crystal	space group	case	theory	remark	result
TiVO4	P21/m	(010) surface, 3.7 Å film	HSE06	-	highest spin magnetic moment among all atomic sites 0.785 μB
Mn2ZrWO8	Cmmm	-	HSE06	not the ground state	calculated VBM–CBM gap 2.29 eV
tetragonal YRhBi$_{2}$	#129	(100) facet, 4.5 Å thick film	BEEF-vdW	-	WF 4.19 eV
trigonal In$_{2}$GaSb$_{3}$	#156	neutral In-on-Sb antisite (In$_{\mathrm{Sb}}$) (site 4 of 6), pure-element reservoirs, 36-atom supercell	AM05	doubtful: it includes the strain energy of another functional's geometry	ΔE$_{f}$ 1.30 eV